Calculated properties

rMS-RPBEl gives a (001) surface slab of Ba3Ag2Sn2 intermetallic (about 8 Å thick (on the ordered crystal's own axes), with In for the outermost Sn) a density of states within about 0.2 eV of the Fermi level of 1.177 states/eV per atom.
PBEsol predicts that IrPt8 (I4/mmm) has a density of states within about 0.2 eV of the Fermi level of 1.765 states/eV per atom, a shear modulus (Hill average) of 81.36 GPa, a Young's modulus (Hill average) of 223.7 GPa, an elastic constant C11 of 410.2 GPa, an elastic constant C12 of 227.5 GPa and an elastic constant C13 of 255.8 GPa.
r2SCAN predicts that Fe2Ir (Cmcm) (remark: not the ground state) has a density of states within about 0.2 eV of the Fermi level of 1.436 states/eV per atom, a spin polarisation near the Fermi level of -15.91 % and a largest spin moment on one atom of 2.735 μB.
PBEsol gives Sc2Co2Zn (Immm) a density of states within about 0.2 eV of the Fermi level of 0.762 states/eV per atom, a shear modulus (Hill average) of 40.85 GPa, a Young's modulus (Hill average) of 110.4 GPa, a Poisson's ratio (Hill average) of 0.351, a longitudinal speed of sound in a polycrystal of 5.443 km/s and a transverse speed of sound in a polycrystal of 2.606 km/s.
LDA predicts that a (1 1 0) slab of YZr2Ga intermetallic (Cmcm, No. 63) (12.5 Å film) has a density of states within about 0.2 eV of the Fermi level of 1.204 states/eV per atom.
vdW-DF-cx predicts that a (1 1 0) slab of MgZrPdZn intermetallic (F-43m, No. 216) (18.3 Å film) has a density of states within about 0.2 eV of the Fermi level of 0.565 states/eV per atom.
PBEsol gives Hf2ZrNbN4 (R-3m) a density of states within about 0.2 eV of the Fermi level of 0.349 states/eV per atom, a shear modulus (Hill average) of 165.1 GPa, a Young's modulus (Hill average) of 416.0 GPa, an elastic constant C11 of 495.6 GPa, an elastic constant C12 of 163.4 GPa and an elastic constant C13 of 209.3 GPa.
TM gives a (100) surface slab of Fe2RhAu intermetallic (about 8 Å thick ({110} on the underlying tetragonal axes)) a density of states within about 0.2 eV of the Fermi level of 0.920 states/eV per atom, a spin polarisation near the Fermi level of -57.98 % and a largest spin moment on one atom of 3.104 μB.
HSE06 predicts that a (1 0 0) slab of hafnium nickel arsenide HfNi7As2 (I4/mmm, No. 139) (3.7 Å film) has a density of states within about 0.2 eV of the Fermi level of 0.171 states/eV per atom.
r2SCAN predicts that CoNi2 intermetallic (Immm, No. 71) has a density of states within about 0.2 eV of the Fermi level of 0.785 states/eV per atom, a mean Fermi velocity of 3.651 10⁵ m/s, a spin polarisation near the Fermi level of -65.70 % and a largest spin moment on one atom of 1.950 μB.
PBEsol gives a (1 0 0) slab of WCo3 intermetallic (I4/mmm, No. 139) (3.6 Å film) a density of states within about 0.2 eV of the Fermi level of 1.381 states/eV per atom, a spin polarisation near the Fermi level of -39.99 % and a largest spin moment on one atom of 1.143 μB.
HSE06 gives a (111) surface slab of YbPb3 intermetallic (about 8 Å thick, with Sn for the outermost Pb) a density of states within about 0.2 eV of the Fermi level of 0.488 states/eV per atom.
r2SCAN predicts that the hafnium titanium nitride HfTi2N (Cmmm, No. 65) has a density of states within about 0.2 eV of the Fermi level of 0.411 states/eV per atom and a mean Fermi velocity of 3.756 10⁵ m/s.
r2SCAN predicts that Au4Cu2Zn3 intermetallic (C2/m, No. 12) has a density of states within about 0.2 eV of the Fermi level of 0.266 states/eV per atom.
vdW-DF2 predicts that a (1 1 0) slab of BaLa8Ir4 intermetallic (C2/m, No. 12) (4.1 Å film) has a density of states within about 0.2 eV of the Fermi level of 0.967 states/eV per atom.
optB88-vdW gives an ultrathin sheet of vanadium selenide VSe2 (P-6m2, No. 187) (4 layers) a density of states within about 0.2 eV of the Fermi level of 0.370 states/eV per atom, a spin polarisation near the Fermi level of -61.13 % and a largest spin moment on one atom of 1.002 μB.
HISS gives a (0 0 1) slab of scandium zirconium germanide ScZrGe (P4/nmm, No. 129) (15.0 Å film) a density of states within about 0.2 eV of the Fermi level of 0.308 states/eV per atom.
BEEF-vdW gives TaMo intermetallic (Pmmm, No. 47) a density of states within about 0.2 eV of the Fermi level of 0.641 states/eV per atom.
TM gives the (010) surface of Sc3PTe (P21/m) (7.8 Å film) a density of states within about 0.2 eV of the Fermi level of 1.086 states/eV per atom.
PBEsol predicts that the (11-20) surface of Pd3Au2In2Sn (R3m) (6.6 Å film) (remark: doubtful) has a density of states within about 0.2 eV of the Fermi level of 0.533 states/eV per atom.
PBEsol gives a (11-20) surface slab of PdAuCuSn2 intermetallic (about 9 Å thick (on the ordered crystal's own axes), with In for the outermost Sn) a density of states within about 0.2 eV of the Fermi level of 0.414 states/eV per atom.
PBEsol predicts that the (10-10) surface of AgAl5 (P-3m1) (5.0 Å film) has a density of states within about 0.2 eV of the Fermi level of 0.434 states/eV per atom.
HSE06 gives the lanthanum ruthenium nickel arsenide LaRuNiAs2 (P4/nmm, No. 129) a density of states within about 0.2 eV of the Fermi level of 0.484 states/eV per atom.
HSE06 gives the (10-10) surface of Mg3Pt2PdGa3 (P-62m) (6.0 Å film) (remark: doubtful) a density of states within about 0.2 eV of the Fermi level of 0.484 states/eV per atom.